formula  symmetry  theory  maximum phonon frequency at Γ (simulation cell) [cm^-1]
Cd3S2Se  C2  PET-OMat-S+D3(BJ) (machine-learned potential)  293.6